Calculations on a single C adatom on W(100) with RPBE (remark: not checked against measurements) yield an adsorption energy from the free atom (negative if bound) of -8.628 eV. Calculations on Mo adatom (single) on Mo(110), top layer Mo_3Cu in composition with r2SCAN+rVV10 (remark: this method missed its lab check on metal adatoms; the added element's arrangement is assumed) yield an adsorption energy from the free atom (negative if bound) of -4.694 eV. Calculations on isolated Mo(ads) on biaxially strained Ta(110) (ε = −3%, compressive) with RPBE (remark: the same calculation in r2SCAN+rVV10 missed its lab check on metal adatoms) yield an adsorption energy from the free atom (negative if bound) of -4.673 eV. Calculations on a single Ir adatom on 3% biaxially tensile-strained Cu(110) with GGA-PBEsol (remark: the same calculation in r2SCAN+rVV10 missed its lab check on metal adatoms; the adatom is metastable, as it's lower once it enters or rearranges the surface) yield an adsorption energy from the free atom (negative if bound) of -6.305 eV. With RPBE, we obtain for a single Ge adatom on Ru(0001) (remark: not checked against measurements) an adsorption energy from the free atom (negative if bound) of -4.407 eV. With r2SCAN+rVV10, we obtain for the Cu monomer on Co(0001) with a quarter of the first-layer atoms replaced by In (remark: this method missed its lab check on metal adatoms; the added element's arrangement is assumed) an adsorption energy from the free atom (negative if bound) of -3.396 eV. Calculations on a single Ru adatom on 1.5% biaxially tensile-strained Rh(111) with RPBE (remark: the same calculation in r2SCAN+rVV10 missed its lab check on metal adatoms; functionals disagree on its spin) yield an adsorption energy from the free atom (negative if bound) of -4.074 eV.